Computed values

Q: What does rev-vdW-DF2 give for single Y atom on free-standing ML 1H-NbS2 with one empty S column (adsorption site, 46-atom periodic sheet)?
A: The WF, atom side is 5.10 eV.

Q: What does transition-state theory on r2SCAN+rVV10 give for the reaction O-H* + AlMe2(OiPr) → O-AlMe(OiPr)* + CH4 (AlMe2(OiPr) = isopropoxodimethylaluminium) at a full inhibitor layer of bis(dimethylamino)dimethylsilane (bound by SiMe2(NMe2)2 + H* → SiC4H12N* + C2H7N; 2.1 per nm²), less one molecule per cell, on a-SiO2 (4.1 OH/nm²) (at a gas pressure of 10 Pa, in a 1.45 nm² simulation cell) (remark: not checked against measurements; one patch of a glass that a learned potential made; the reference layer relaxed to a lower form; the slab has a lower form; with estimated vibrations)?
A: The log10(A / s⁻¹) for the reaction from the adsorbed state at 250 °C is 10.9 and the log10(k/s⁻¹) from the adsorbed state at 250 °C is 0.7.

Q: What does LAK on r2SCAN geometries give for a Ga atom (bonded to 4 O; 3.74 Å from the defect) at an O vacancy (charge 0; the missing O was bonded to 4 In; nearest metals In at 1.6 Å, In at 2.0 Å, In at 2.2 Å, In at 2.6 Å and Ga at 3.7 Å) in amorphous mixed oxide of indium, gallium and zinc in the atomic proportions 4:1:1 (remark: such values missed their lab check; a learned potential made the glass; it may ionize in a larger cell)?
A: The C_Q (e²qQ/h) of ⁷¹Ga is 13.6 MHz.

Task: estimate the rev-vdW-DF2 result for ClF3 adsorbed on bare cubic TaN(100), distorted (coverage 0.65 per nm², reacted: split into Cl (on Ta) and 3 × F (on Ta), 3 Cl-F bonds opened) (remark: the same calculation in r2SCAN+rVV10 missed its lab check; the thin slab distorts; the surface is metastable, as it has a lower form).
Answer: energy change on reactive adsorption of the gas-phase molecule (negative if exothermic) -14.55 eV